Simulation summary

Pd8AgZn2 (space group Immm, #71), (001) facet, film thickness 11.9 Å by r2SCAN meta-GGA => specific surface energy 1.6 J m-2
Ca2CdSb2 (space group Pnma, #62), (010) facet, film thickness 9.2 Å by SevenNet-0 (machine-learned potential) => specific surface energy 0.6 J m-2
NbRh4Al5 (space group P4/mmm, #123), (110) facet, film thickness 4.2 Å by DFT (PBEsol) => specific surface energy 2.1 J m-2
Mo2N3 (space group Cm), (010) surface, 12.8 Å film by DFT (PBEsol) => specific surface energy 2.6 J m-2